| compound | symmetry | case | theory | remark | result |
|---|---|---|---|---|---|
| 6H hexagonal perovskite Ba₃SrTa₂O₉(0001) | - | - | r2SCAN | with the H2O split | E_ads(H₂O) on a metal or metalloid ion -1.51 eV; ΔΔE_ads(CO − H₂O) at a metal/metalloid ion site 1.19 eV |
| VO | Pmmn | (010) surface | r2SCAN+U | - | E_ads(H₂O) on a metal or metalloid ion -0.70 eV; E_ads(NH₃) on a metal or metalloid ion -0.80 eV; ΔΔE_ads(H₂O − NH₃) at a metal/metalloid ion site 0.10 eV |
| sanmartinite (zinc tungstate) | - | (010)-oriented surface | r2SCAN | - | E_ads(H₂O) on a metal or metalloid ion -0.78 eV; E_ads(CO) on a metal or metalloid ion -0.30 eV; ΔΔE_ads(CO − H₂O) at a metal/metalloid ion site 0.48 eV |
| SrV₄O₁₀(001) | P-1 | - | r2SCAN+U | - | E_ads(H₂O) on a metal or metalloid ion -0.50 eV; E_ads(NH₃) on a metal or metalloid ion -0.59 eV; ΔΔE_ads(H₂O − NH₃) at a metal/metalloid ion site 0.10 eV |